gas-phase protolysis TaH3Cp2 + CH3CH2OH → TaH3(CH3CH2O)Cp + CpH by ωB97X-D3(BJ) → Ta-O bond length in the first product (bond formed by the reaction) 1.87 Å, first-product Mayer bond order for the newly created Ta–O bond 1.16, Hirshfeld charge of Ta in the first product 0.41 e, d(H–C) of the new bond in the second product 1.11 Å, Mayer bond order of the new H-C bond in the second product 0.92